With hybrid DFT (HSE06), we obtain for Ca2MgAu4Ga3 (P-4m2) a calculated band gap of 0.00 eV.
Calculations on Mg2ZnO3 (I4/mmm) with HSE06@PBE yield a calculated smallest direct gap of 5.080 eV.